single-layer SnS$_2$ covered by hexagonal BN (0001) was studied in r2SCAN+rVV10 (remark: an idealized interface; this method failed its lab check), where its inverse interfacial capacitance density in the optical limit equals 8.0 m²/F and its extra SiO₂-equivalent thickness with electronic screening only equals 2.8 Å.